Computed values

At the DD-PBE0 on HSE06 geometries level, Ag on Ga's site in β-Ga2O3 [C2/m] (charge +1, spin 1/2, on the Ga site with 6 O at a mean 2.00 Å, about C1 symmetry, nucleus: Ga with 6 O at 1.91 to 2.13 Å, 1.95 Å from the atom with the most spin) (remark: the isotropic part lacks core polarization) shows a ⁶⁹Ga isotropic hyperfine coupling of -44.7 MHz and an axial hyperfine coupling constant b of ⁶⁹Ga (with A∥ = a + 2b) of 0.66 MHz. At the PBEsol on HSE06 geometries level, the Mn_Ga defect in wurtzite gallium nitride [P63mc] (charge +1, spin 3/2, about Cs symmetry, nucleus: Ga with 4 N at 1.93 to 2.01 Å, 3.21 Å from the atom with the most spin) (remark: the isotropic part lacks core polarization) shows a ⁶⁹Ga isotropic hyperfine coupling of 16.7 MHz and an axial hyperfine coupling constant b of ⁶⁹Ga (with A∥ = a + 2b) of 1.37 MHz. According to r2SCAN on HSE06 geometries, the Hf_Ga defect in zinc-blende gallium phosphide [F-43m] (charge -1, spin 1, about C3v symmetry, nucleus: Ga with 4 P at 2.34 to 2.37 Å, 3.91 Å from the atom with the most spin, mean of 3 alike) (remark: the isotropic part lacks core polarization; in a test radical the isotropic part was over 25% off the all-electron value) has a ⁶⁹Ga isotropic hyperfine coupling of 135 MHz and an axial hyperfine coupling constant b of ⁶⁹Ga (with A∥ = a + 2b) of 1.57 MHz. At the DFT-HSE06 level, Ga_Al-V_Al in corundum (aluminum oxide) (charge -1, spin 1, about C1 symmetry, nucleus: Ga with 6 O at 1.81 to 2.19 Å, part of the defect, 6.56 Å from the atom with the most spin) (remark: the isotropic part lacks core polarization) shows a ⁶⁹Ga isotropic hyperfine coupling of -1.38 MHz and an axial hyperfine coupling constant b of ⁶⁹Ga (with A∥ = a + 2b) of 0.15 MHz. According to DFT-HSE06, C_As-V_As in zinc-blende gallium arsenide (charge +1, spin 1/2, about Cs symmetry, nucleus: Ga with 3 As at 2.41 Å, 4.27 Å from the atom with the most spin, mean of 2 alike) (remark: this charge is never the stable one; the isotropic part lacks core polarization) has a ⁶⁹Ga isotropic hyperfine coupling of 30.2 MHz and an axial hyperfine coupling constant b of ⁶⁹Ga (with A∥ = a + 2b) of 18.8 MHz.